Compound  Symmetry  Method  Remark  Mean electron effective mass [electron masses]
Cd6 S1 Se7 Zn2  P3m1, #156  DFT (LDA)  -  0.06
Ge2 O6 Sc1 Ta1  Amm2, #38  DFT (LDA)  -  0.54
Mg2 S2 Se1 Zn1  Cmc21, #36  optB86b-vdW  -  0.21
Bi1 I2 Sb1 Te2  Pm, #6  rVV10  -  0.38
Ac1 Cs1 Se1 Te1  R3m, #160  DFT-r2SCAN  -  0.58
Ag1 Ga2 Li1 Se4  I-42m, #121  DFT-PBEsol  -  0.13
InGa4P5  R3m  DFT-PBEsol  -  0.13
CsPbBiF6  P312  DFT-r2SCAN  -  0.80
Rb2H2S  C2/c  DFT-r2SCAN  -  0.63
Mo1 Nb2 O8  P1, #1  DFT (LDA)  -  0.75
LiScCl4  P2/m  optB88-vdW  doubtful  1.53
Ge3 Mg4 N8 Sn1  P1, #1  DFT-r2SCAN  -  0.24
Ge1 In2 S1  I-42d, #122  DFT-r2SCAN  -  0.03
Ac1 Rb1 Se1 Te1  R3m, #160  BEEF-vdW  -  0.58
Mo4 O16 Pb3 Sn1  R3, #146  DFT (LDA)  -  2.40
O3 Pt1 Sr1  Imma, #74  HISS  -  0.49